DFT results

Q: What does rev-vdW-DF2 give for MoSe4Ta (Cm)?
A: The density of states within about 0.4 eV of the Fermi level is 0.312 states/eV per atom.

Q: What does PBEsol give for a Ba_La center in CaCuLaPd (Amm2) (1/6 substitution)?
A: The substitution energy is 0.61 eV.

Task: estimate the HSE06 result for a neutral Hf_Te center (site 5 of 5) in a sheet of hafnium pentatelluride (cell size N_atoms = 30) (remark: doubtful: a label or description may not fit the structure that was computed).
Answer: height between the outermost atoms 4.864 Å, mean outward shift of the defect site's first shell of neighbours -0.220 Å and largest shift of a host atom 2.126 Å

Task: estimate the BEEF-vdW result for the (001) surface of HfTi2GeO8 (Immm) (9.8 Å film).
Answer: ionization potential 7.24 eV

Q: What does LDA give for Ge3Sc5 (P6_3/mcm)?
A: The density of states within about 0.4 eV of the Fermi level is 0.707 states/eV per atom.

Task: estimate the PET-MAD-S 1.6 (machine-learned potential) result for BaIn2Ir (R3m).
Answer: bulk modulus 53 GPa

Task: estimate the r²SCAN+D3(BJ) result for Bi6S5Te3 (Cm).
Answer: volume 29.4 Å³ per atom

Q: What does AM05 give for TiHf6Zr2 (Amm2)?
A: The energy of formation is 0.05 eV per atom.

Q: What does r2SCAN give for the Pt2ScY (110) surface (Fm-3m) (4.8 Å thin film)?
A: The mean distance to the nearest neighbour is 2.701 Å, the distance between the film's outermost nuclei is 2.814 Å and the shortest distance between two atoms is 2.668 Å.

Task: estimate the r²SCAN+D3(BJ)+SOC result for a neutral Sn_Pd center in PdPt6Sn (P4/mmm) (cell size N_atoms = 32).
Answer: density of states within about 0.4 eV of the Fermi level 0.839 states/eV per atom

Q: What does PET-MAD-S 1.6 (machine-learned potential) give for Bi2GaIn (I-42d)?
A: The energy of formation is -0.06 eV per atom.

Q: What does PBEsol give for Bi substituting for Te (site 1 of 5) in MgCd2ZnTe4 (C2) (1 in 16) (remark: doubtful: it relaxed to a cell whose proportions differ from the given one's by over 8%)?
A: The substitution energy is 2.06 eV.

Q: What does AM05 give for Ti2TaCo3 (P4/mmm)?
A: The density of states within about 0.4 eV of the Fermi level is 1.028 states/eV per atom.

Q: What does PET-MAD-S 1.6 (machine-learned potential) give for Ag5Cu4 (Fmmm)?
A: The shear modulus (Hill average) is 32.54 GPa, the Young's modulus (Hill average) is 88.18 GPa, the Poisson's ratio (Hill average) is 0.355, the longitudinal speed of sound in a polycrystal is 3.816 km/s, the transverse speed of sound in a polycrystal is 1.810 km/s and the elastic Debye temperature is 247.3 K.

Q: What does HSE06 give for Cd6Mg4S3SeTe6 (C2)?
A: The energy of formation is -0.81 eV per atom.

Task: estimate the r²SCAN+rVV10 result for Ga5Ge6O30Sc7 (P1).
Answer: mean electron mass 0.41 electron masses